DFT results

Cr4VTe8 in P-3m1, Sb-on-Te substitution (4-fold site), 1-in-16 replacement; TM (remark: doubtful: it includes the strain energy of another functional's geometry); substitution energy E_sub: 0.74 eV